Calculated properties

The initial uptake of bis(cyclopentadienyl)dimethylhafnium with no inhibitor on amorphous MoO₃ surface (4.1 OH nm⁻²) representing the native oxide on Mo relative to the amorphous SiO₂ surface (4.1 OH nm⁻²) (precursor pressure of 10 Pa) was studied in transition-state theory on rev-vdW-DF2//r²SCAN+rVV10 (no better than guessing on published processes) (remark: this method missed its lab check on sticking probabilities; first steps on ideal surfaces, not a film's selectivity; one patch of a glass that a learned potential made; the slab has a lower form; this approach missed its lab check on selectivity; uptake on oxidised Mo may be too high), where its log₁₀(r(oxidised Mo)/r(SiO₂)), T = 150 °C equals 0.0, its log₁₀(r(oxidised Mo)/r(SiO₂)), T = 250 °C equals 0.1 and its log₁₀(r(oxidised Mo)/r(SiO₂)), T = 350 °C equals 0.4.